DFT results

Q: What does rev-vdW-DF2//r2SCAN+rVV10 give for the reaction O-HfCl3* + H2Se → O-HfCl2(SeH)* + HCl (co-reactant's ligand exchange; following O-H* + HfCl4 → O-HfCl3* + HCl; the grafted Hf is bonded to one O and one OH of the surface) on alpha-cristobalite SiO$_2$ (101) surface, single silanol coverage 4.9 /nm² (1.63 nm² cell) (remark: not checked against measurements)?
A: The adsorption energy prior to reaction, negative for binding is -0.44 eV, the reaction energy after desorption of the gaseous product, relative to the separated reactants is 0.59 eV, the energy of the separated products relative to the separated reactants, at the best site found is 0.52 eV, the reaction energy from separated reactants to adsorbed products, before desorption is 0.27 eV and the energy needed to release the adsorbed product into the gas phase is 0.32 eV.

Task: estimate the RPBE//r2SCAN+rVV10 result for the reaction H2(g) + F* → H* + HF(g) (exchange with a surface group; the two bonds swap partners) at a surface Si atom on Si(111) surface covered with adsorbed fluorine (1.15 nm² cell) (remark: not checked against measurements).
Answer: adsorption energy prior to reaction, negative for binding 0.01 eV, reaction energy after desorption of the gaseous product, relative to the separated reactants 0.73 eV, reaction energy from separated reactants to adsorbed products, before desorption 0.78 eV and energy needed to release the adsorbed product into the gas phase -0.05 eV

Q: What does HSE06-D3(BJ)//r2SCAN+rVV10 give for the reaction Si3H8(g) + H* → SiH3* + Si2H6(g) (exchange with a surface group; the molecule's Si atom gives one of its own H atoms to the leaving group, and takes the surface's) at a surface Si atom on H-passivated Si(001)-(2×1) with one Ge atom immediately below the reaction site (2.36 nm² cell) (remark: not checked against measurements)?
A: The adsorption energy prior to reaction, negative for binding is -0.66 eV, the reaction energy after desorption of the gaseous product, relative to the separated reactants is -0.32 eV, the reaction energy from separated reactants to adsorbed products, before desorption is -0.77 eV and the energy needed to release the adsorbed product into the gas phase is 0.45 eV.